First-principles data

Mn₂PBr (P3m1, no. 156) was studied in TPSS, where its net spin moment equals 0.04 Bohr magnetons per atom. SrFe2ZrO6 (P4/mmm) was studied in PBE, where its net spin moment equals 0.53 Bohr magnetons per atom. wurtzite-stannite Cu₂MnGeS₄ (+3% shear strain between [001] and [100]) was studied in PBE, where its net spin moment equals 0.62 Bohr magnetons per atom. Within LDA, WC-type VC (+2% biaxial strain in the (0001) plane, other dimensions held) is found to have a net spin moment of 0.00 Bohr magnetons per atom.